First-principles data

An O atom (bonded to 2 Ga and 2 Zn; 3.23 Å from the defect) at interstitial H (charge -1; as a hydroxyl; nearest metals Zn at 2.4 Å, In at 2.6 Å, In at 2.6 Å, Zn at 2.8 Å and In at 3.2 Å) in amorphous InGaZnO<sub>4</sub> was studied in HSE06 on r²SCAN geometries (remark: such values missed their lab check; a learned potential made the glass; it may ionize in a larger cell; metals trap two of the electrons, and in HSE06 such forms are almost never as stable as charge +1; includes a lasting rearrangement of the glass), where its quadrupole coupling C_Q of ¹⁷O equals -3.18 MHz.